Computed values

| compound | space group | case | method | mean atomic volume [Å³/atom] |
|---|---|---|---|---|
| TaAl2C2 | Immm | at a pressure of 4.5 GPa | PBEsol | 11.5 |
| Ti3Se5 | C2/c | - | PBEsol | 19.8 |
| Ti3TaC2Ge2 | Pmm2 | +1.6% strain applied along the [001] axis | PET-OMAD-S (machine-learned potential) | 14.0 |
| KCN | R3m | at a pressure of 10 GPa | r2SCAN | 14.8 |